Q: What does a tunnelling model on HSE06 + spin-orbit coupling give for As for Si in plane 5 (site 7, with 4 Si as neighbours) at a contact of amorphous Ti0.50Si0.50 on Si, wide sample 1?
A: The log₁₀ of contact resistivity ρ<sub>c</sub> in Ω-cm² is -9.47.

Task: estimate the a tunnelling model on HSE06 + spin-orbit coupling result for Se-doped a-Ti<sub>0.50</sub>(Si,Ge)0.50/Si<sub>0.5</sub>Ge<sub>0.5</sub> contact sample 2 (dopant on Si site 1, plane 5, coordination: 2 Ge + 2 Si).
Answer: log₁₀ of contact resistivity ρ<sub>c</sub> in Ω-cm² -9.46

Task: estimate the a tunnelling model on r2SCAN (VASP, relaxed) result for substitutional Ga on Si site 1 of plane 2, with 4 Si nearest neighbors, in sample 14 of an amorphous Ti<sub>0.50</sub>Si<sub>0.50</sub> contact to Si.
Answer: log₁₀ of contact resistivity ρ<sub>c</sub> in Ω-cm² -8.92